{"formula": "Na3Hg6Sn4F23", "sg": "P1", "case": "gap: G0W0, wavelength: 589, thickness: 500", "xc": "r2SCAN with independent particles and G0W0's gap, where absorption reaches 1 per μm", "remark": "by direct transitions alone, 0.18 eV above the indirect gap", "E(α = 1 μm⁻¹) [eV]": 4.66}
{"formula": "Be2CuPd", "sg": "P4/mmm", "xc": "r2SCAN", "net magnetization [μB per atom]": 0.00}
{"formula": "cadmium iodate", "sg": "P21", "xc": "PBEsol", "net magnetization [μB per atom]": 0.00}
{"formula": "Mg2P2Se6", "sg": "R-3", "xc": "r2SCAN", "electron effective mass [m0]": 0.68}